Crystal & Space group & Method & Result \\
\hline
AsCsLi$_2$S$_4$ & I$\bar{4}$2m & HSE06 & theoretical direct band gap 3.10 eV \\
AsSbSe$_3$ & R3m & r²SCAN+rVV10 & average volume per atom 25.1 Å3/atom \\
1T-TiTe2 & P-3m1 & r²SCAN+D4 & magnetization M 0.00 Bohr magnetons per atom \\
cesium copper sulfide CsCu$_4$S$_3$ & P4/mmm & r2SCAN & average volume per atom 18.9 Å3/atom \\